DFT results

Within r2SCAN meta-GGA, Ga_Ru at the unstable stacking fault along the 1/3[-12-10] slip path on (10-10) in elemental ruthenium (space group P6<sub>3</sub>/mmc) is found to have a Bader charge of Ga at the site nearest the fault plane of 0.42 e, a d<sub>NN</sub>(Ga), site closest to fault plane of 2.546 Å, a Bader charge of Ga far from the fault of 0.43 e, a shortest bond length of Ga in the bulk-like region away from the fault of 2.667 Å and a relaxation volume at a bulk-like site far from the fault plane of 0.9 Å³.
Within r²SCAN-D4/SMD//B3LYP-D4 with 12 explicit outer waters, the aqueous equilibrium [TiO(H2O)5]²⁺ + C2H5NO2 ⇌ [TiO(C2H5NO2)(H2O)4]²⁺ + H2O (ligand, in any protonation state: glycinate) (remark: not checked against measurements, and ωB97M-V/SMD's mean absolute error on binding constants is 1.8 log units) is found to have a base-10 logarithm of the equilibrium constant at 25 °C of 2.7.
ZrO<sub>2</sub>:Sr (Pca2₁, 3.12% cation-site substitution, 1.56% of O sites vacant for charge balance) ((001) film, ε<sub>xx</sub> = ε<sub>yy</sub> = +3%, single SQS cell (Zr<sub>31</sub>SrO<sub>63</sub>), lowest unconstrained switching pathway found, 32 f.u. switched) was studied in DFT-LDA (remark: not checked against measurements; the path passes a structure below both polar states; its saddle is one of uniform reversal), where its energy barrier for polarization reversal equals 15.2 meV per formula unit.
The band of the rock of CH3 bonded to C (mixed with the rock of CH2 bonded to C and N; the 3rd highest in wavenumber of 3 such; one mode per cell) at the reacting site after the step O-H* + Hf(NEtMe)4 → O-Hf(NEtMe)3* + HNEtMe on α-cristobalite SiO2(101) with 4.9 single silanols per nm² (1.6 nm² cell) was studied in r²SCAN+rVV10 (remark: not checked against measurements; the product may have lower forms), where its infrared intensity I<sub>⊥</sub> (per cell, field perpendicular to the surface plane) equals 1.6 km/mol.
the reaction Co(cyclo[CCHCHCHCH])* → Co* + cyclo[CCHCHCHCH]* on Co/Si-terminated CoSi(100) precovered with 15.4 Si per nm² (slab cell with a surface area of 1.17 nm²) was studied in harmonic transition-state theory on optB88-vdW//rev-vdW-DF2 (remark: the same calculation in rev-vdW-DF2 missed its lab check on clean surfaces' barriers; the surface itself rearranges; the barrier may be too high, as the path starts above the reactants' lowest state; the saddle has no imaginary mode on a rigid slab), where its decadic logarithm of the forward rate coefficient in s⁻¹ at 200 °C equals -6.7, its decadic logarithm of the forward rate coefficient in s⁻¹ at 300 °C equals -3.3 and its decadic logarithm of the forward rate coefficient in s⁻¹ at 400 °C equals -0.9.
C on O's site in monoclinic HfO2 (space group P21/c) (charge -1, spin 1/2, on the O site with 4 Hf at a mean 2.20 Å, about C1 symmetry, nucleus: Hf with 6 O at 2.08 to 2.24 Å and 1 C at 2.20 Å, 2.2 Å from the atom with the most spin) was studied in r²SCAN on HSE06 geometries (remark: this charge is never the stable one), where its Voronoi atomic spin population ρ equals -0.003 electrons.
A titanium interstitial defect in indium mononitride was studied in DD-RSH-CAM + a hydrogenic model with r²SCAN's band mass (remark: an unsure finite-size correction; a lower state may be missing; less sure for a partly filled d or f shell; this method missed its lab check), where its (0/+) CTL above the VBM equals 0.68 eV and its (0/+) CTL below the CBM equals 0.00 eV.
A Ga atom (bonded to 4 O; 3.30 Å from the defect) at an O vacancy holding one H (charge +1; as H on metal; the missing O was bonded to 2 In and 2 Zn; nearest metals Zn at 2.0 Å, Zn at 2.0 Å, In at 2.1 Å, Zn at 3.2 Å and Ga at 3.3 Å) in amorphous InGaZnO4 (cooled at 270 K/ps) was studied in HSE06 on r²SCAN geometries (remark: such values missed their lab check; a learned potential made the glass; includes a lasting rearrangement of the glass), where its ⁷¹Ga quadrupole coupling constant (C_Q) equals -15.3 MHz.
The reaction Cl* + AlMe2* → AlMe2Cl (ligand's removal by a reducing agent's fragment; following AlMe2Cl → AlMe2* + Cl*; the grafted Al is bonded to three Ir of the surface) on bare Ir(111) (1.02 nm² cell) was studied in r²SCAN+rVV10, where its ZPE correction to the barrier equals -0.01 eV and its ΔZPE of reaction (to separated products) equals -0.05 eV.
Mg on Si's site in β-Si3N4 (space group P63/m) (charge 0, spin 1, about Cs symmetry, nucleus: N with 2 Si at 1.73 Å and 1 Mg at 2.02 Å, 3.09 Å from the atom with the most spin) was studied in DD-PBE0 on HSE06 geometries, where its ¹⁴N isotropic hyperfine coupling constant equals 10.3 MHz, its axial part b of the ¹⁴N hyperfine interaction (A∥ = a<sub>iso</sub> + 2b) equals 17.0 MHz, its e²Qq/h (¹⁴N) equals 4.55 MHz and its Voronoi atomic spin population ρ equals 0.715 electrons.
gaseous CH2Br2 (name: dibromomethane) was studied in ωB97M-V//ωB97X-D3(BJ) (remark: not checked against measurements; spin-contaminated), where its VDE of the anionic complex of weakly interacting fragments equals 3.60 eV.
Within ωB97X-D3(BJ), gaseous GeH3(NMe2)⁺ (doublet, cation of: (dimethylamino)germane) is found to have a ZPE correction of 2.851 eV.
Within r²SCAN ΔSCF on r²SCAN+rVV10 geometries, an In atom (bonded to Cl, and to 2 Si of the surface) of intact adsorbed InCl3 on bare Si(100), with buckled dimers (p(2×2)) (coverage 0.85 per nm²) (remark: its lab check passed, but had no case like this; partly dissociated, with a bond stretched by over 18%; its calibration, in a metal, may not carry over; at best metastable, as a reacted form is lower) is found to have an In 3d5/2 core-level binding energy (CLBE, from the surface's pre-adsorption vacuum level, aligned to one measured peak) of 449.52 eV.
Within rev-vdW-DF2 on r²SCAN+rVV10 geometries, the reaction Hf-O + H2 → Hf-H + H-O of one molecule with one Hf-O bond in a-HfSiO<sub>4</sub> (single site chosen for a low-energy TS and product: bond length 1.94 Å, Hf under attack bound to 7 O, departing O bound to 2 Hf with a bond angle of 122°) (remark: the same calculation in r2SCAN+rVV10 missed its lab check on reaction energies; a learned potential made the glass; other bonds change too; the search is unsure in glasses with a metal; the attacked bond doesn't fully break) is found to have a ΔE<sub>r</sub> with respect to the isolated gas molecule and the empty glass host (exothermic if < 0) of 0.23 eV.
Within r2SCAN meta-GGA, an In atom (bonded to 6 O; 2.73 Å from the defect) at interstitial H (charge +1; as a hydroxyl; nearest metals Zn at 2.4 Å, In at 2.5 Å, In at 2.6 Å, In at 2.7 Å and In at 2.7 Å) in amorphous InGaZnO_x (In/Ga/Zn molar ratio 4/1/1) (remark: such values missed their lab check, which had only other elements; a learned potential made the glass) is found to have an indium-115 quadrupolar coupling C_Q of 126 MHz and an asymmetry η<sub>Q</sub> of the quadrupole coupling tensor of 0.76.
Within r²SCAN+rVV10, single Ru adatom on a free-standing pristine 1H-MoSe<sub>2</sub> monolayer (remark: this method missed its lab check) is found to have a saddle-point energy for passing through, measured from the free-atom limit of -1.23 eV and a transition-state energy for passing through the sheet, relative to bulk Ru of 5.44 eV.
Within HSE06 hybrid DFT, CaGe<sub>2</sub>Pt<sub>2</sub> (space group P4/nmm) (remark: not checked against measurements; the lattice has imaginary phonons at 295 K in one or more functionals) is found to have a product of bulk resistivity and electron mean free path for current along a, with constant mean free path of 9.88 ×10⁻¹⁶ Ω m², a ρλ along the c axis at constant λ of 51.6 ×10⁻¹⁶ Ω m² and a direction-averaged ρ₀λ product (constant mean free path approximation) of 13.5 ×10⁻¹⁶ Ω m².
Within DFT (PBEsol), Rh<sub>3</sub>V (space group Pm-3m) is found to have a lattice parameter a of 3.7554 Å. In the lab, it shows a = 3.795 Å (L1_2).
a short-circuited Ag(111)/ZrO<sub>2</sub>(001)/Ag(111) capacitor with a polar Pca2_1 film (8-cation-layer monodomain film, abrupt interfaces, face-centered cubic silver strained to match, cubic fluorite as the polarization reference) was studied in r²SCAN+rVV10 (remark: not checked against measurements; the electrode is strained by up to 5.3%), where its polarisation perpendicular to the film for its central atomic structure at E = 0, relative to Fm-3m fluorite equals 54.1 μC/cm², its electric displacement field at the center of the film equals 53.9 μC/cm² and its out-of-plane strain at the film center relative to bulk with the same in-plane lattice parameters equals -0.2 %.
B2H6 adsorbed on a free monolayer of MoS2 (coverage 0.72 per nm², intact) was studied in HSE06-D3//r²SCAN+rVV10 (remark: not checked against measurements), where its adsorption energy (negative if bound) equals -0.32 eV.
The reaction AlCl* + F* + HCl(g) → AlCl2* + HF(g) at a top Al atom (originally bonded to 4 F and 2 O) on amorphous AlOF (1.39 nm² cell of a rebuilt version of the surface) was studied in HSE06-D3(BJ)//r²SCAN+rVV10 (remark: not checked against measurements; a state may be metastable; one site of one small amorphous model), where its ligand uptake energy (negative = exothermic) equals 0.29 eV.
Within a collision-limit estimate on PBE0-D3(BJ), the gas-phase reaction Al(GeH3)Cl2 → AlCl2 + GeH3 (remark: not checked against measurements) is found to have a log10 of an upper bound on the high-pressure rate constant in s⁻¹ at 200 °C of -13.7, a log10 of an upper bound on the high-pressure rate constant in s⁻¹ at 300 °C of -8.3 and a log10 of an upper bound on the high-pressure rate constant in s⁻¹ at 400 °C of -4.6.
Within transition-state theory on rev-vdW-DF2//r²SCAN+rVV10, the reaction Hf(NMe2)4 → C8H23HfN4* + H* (by C-H scission; Hf(NMe2)4 = tetrakis(dimethylamido)hafnium) at a full inhibitor layer of hexamethyldisilazane (bound by SiMe3(NHSiMe3) → Si2C6H18N* + ½ H2; 2.0 per nm²), less one molecule per cell, on bare W(110) (1.48 nm² cell, gas at 10 Pa) (remark: not checked against measurements; other bonds change too; with estimated vibrations) is found to have a decadic logarithm of the reverse reaction rate constant, k in s⁻¹, at 250 °C of 1.7 and a log10 of the probability of reaction per gas-surface collision at 250 °C of -2.2.
A Ga atom (bonded to 4 O; 3.93 Å from the defect) at an O vacancy (charge +2; the missing O was bonded to 1 Ga and 2 Zn; nearest metals Zn at 2.1 Å, Ga at 2.5 Å, Zn at 2.5 Å, Ga at 2.6 Å and Ga at 3.7 Å) in amorphous gallium zinc oxide with an atomic Ga:Zn ratio of 1:2 was studied in r2SCAN meta-GGA (remark: not checked against measurements; a learned potential made the glass; without the cell's charged background, about 0.2 eV higher per unit of positive charge; with the core hole its sign may differ), where its initial-state Ga 1s binding energy relative to the average for gallium in the defect-free film equals -0.07 eV and its initial-state contribution to the Ga 1s binding energy shift, referenced to the same atom with no defect present equals 0.02 eV.
A top Al atom (originally bonded to 3 O) carrying 3 OCH3 (the surface has 3 H on its O atoms) on adsorbate-free α-Al<sub>2</sub>O<sub>3</sub>(0001) (1.37 nm² slab cell) was studied in r²SCAN+rVV10, where its net Bader charge on the Al atom equals 2.59 e, its summed ligand Bader charge equals -2.60 e, its outward atomic displacement of Al equals 1.20 Å, its minimum bond length of the Al atom to the surface equals 1.98 Å and its number of unbroken bonds between the Al atom and the surface equals 3.
Sr on Si's site in Si2ON2 (space group Cmc21) was studied in r2SCAN meta-GGA, where its number of unpaired spins in charge state +2 equals 0.0, its number of unpaired spins in charge state -1 equals 1 and its number of unpaired spins in charge state -2 equals 0.0.
the metathesis reaction TaF<sub>5</sub> + AlH(CH<sub>3</sub>)<sub>2</sub> → TaHF<sub>4</sub> + Al(CH<sub>3</sub>)<sub>2</sub>F in the gas phase was studied in ωB97M-V//ωB97X-D3(BJ) (remark: not checked against measurements), where its enthalpy of reaction at 298 K equals -25.9 kJ/mol, its free enthalpy of reaction Δ<sub>r</sub>G at 100 °C and 1 bar equals -31.0 kJ/mol, its free enthalpy of reaction Δ<sub>r</sub>G at 200 °C and 1 bar equals -32.5 kJ/mol, its free enthalpy of reaction Δ<sub>r</sub>G at 300 °C and 1 bar equals -33.9 kJ/mol and its free enthalpy of reaction Δ<sub>r</sub>G at 400 °C and 1 bar equals -35.2 kJ/mol.
the gas-phase ion-pair formation e⁻ + Htfac → CH3C(O)CHC(CF2)OH⁺ + F⁻ + e⁻ (parent molecule: trifluoroacetylacetone (enol)) was studied in B2GP-PLYP-D3(BJ)//ωB97X-D3(BJ) (remark: not checked against measurements), where its 0 K thermochemical limit for the reaction equals 9.43 eV.
single Nb adatom on a free-standing pristine 1H-WS<sub>2</sub> monolayer (adsorbed state, relaxed) was studied in r²SCAN+rVV10, where its Bader effective charge of Nb, positive for electron loss equals 0.99 e, its atomic moment of niobium by Hirshfeld analysis equals 2.89 μB, its total spin moment of the cell equals 5 μB, its shortest Nb-S distance equals 2.40 Å and its shortest Nb-W distance equals 2.99 Å.
Within TASK, an O vacancy with added 2 H near the interface of amorphous SiO2 on amorphous InGaZnO4 (model 2) (5.7 Å into the amorphous SiO2 from interface 2) (remark: one site in one model; the passivant doesn't stay bonded at the defect; includes a wider rearrangement of the stack; an unsure charge correction; the same calculation in HSE06 missed its lab check) is found to have a +4/0 trap level above the valence band edge of amorphous InGaZnO<sub>4</sub> of 1.30 eV.
Within ωB97X-D3(BJ), gaseous Zn(dmae) (name: (2-dimethylaminoethoxo)zinc) is found to have a Hirshfeld charge on Zn of 0.23 e, a Hirshfeld charge on the 2-dimethylaminoethoxo ligand of -0.23 e, a Hirshfeld spin population ρ<sub>spin</sub>(Zn) of 0.84 and a Hirshfeld spin population on the 2-dimethylaminoethoxo ligand of 0.16.
the aqueous cleavage of the Al-N bond of Al(OH)2(H2O)-NHAl(OH)2(H2O) (a cluster model of AlN) by H2SO4 (3 further explicit waters, etchant at 1 mol/L, its parts already together, a path on which the metal first binds the new group) was studied in ωB97M-V/C-PCM//B3LYP-D4 (remark: this method missed its lab check; the change with temperature is unreliable; the metal has fewer neighbors than in many solids, so may react far more easily than its film; the metal may hold too few waters; ωB97M-V's barriers on metals are below measured ones; forms with a further bridge, which can be much lower, were left out), where its per-bond log10 TST rate (rate in s⁻¹) for 1 M preassociated etchant at T = 80 °C equals -0.8 and its per-bond log10 TST rate (rate in s⁻¹) for 1 M preassociated etchant at T = 160 °C equals 2.0.